| formula | method | remark | bond dissociation energy (BDE) at 0 K [eV] |
|---|---|---|---|
| the gas-phase dissociation Hf(MeCp)Me → HfMe + MeCp | r2SCAN-D4//ωB97X-D3(BJ) | not checked against measurements | 4.28 |
| gas-phase dissociation SeH(tBu) → SeH + tBu | CCSD(T)//ωB97X-D3(BJ) | not checked against measurements | 2.58 |
| gas-phase dissociation AlCl(OSiMe3) → AlCl + OSiMe3 | CCSD(T)//ωB97X-D3(BJ) | not checked against measurements | 3.74 |
| dissociation of MoSF4 into MoSF3 and F in the gas phase | CCSD(T)//ωB97X-D3(BJ) | not checked against measurements; some of this molecule's thresholds have a large triples correction | 4.46 |
| dissociation of CH2F2 into CHF2 and H in the gas phase | CCSD(T)//ωB97X-D3(BJ) | not checked against measurements | 4.32 |
| gas-phase dissociation ZnEt(NiPr2) → ZnEt + NiPr2 | ωB97M-V//ωB97X-D3(BJ) | not checked against measurements | 3.07 |
| gas-phase dissociation Si(SiMe3)Cl2 → Si(SiMe3)Cl + Cl | CCSD(T)//ωB97X-D3(BJ) | not checked against measurements | 3.66 |
| the gas-phase dissociation GaF2Br → GaF2 + Br | CCSD(T)//ωB97X-D3(BJ) | not checked against measurements | 3.60 |